First-principles data

[DFT (r2SCAN)] Ge dangling bond (backed by three O) with As in place of the Ge near the interface of GeO2 on Ge(001), 3.6 Å into the amorphous GeO2 from interface 2 (remark: one site in one model; a nearby site is lower; a lower state of another sort isn't counted; not checked against measurements): passivation reaction energy (negative if exothermic) exchanging atoms with grey As and Ge (Fermi level at mid-gap of Ge) = -0.46 eV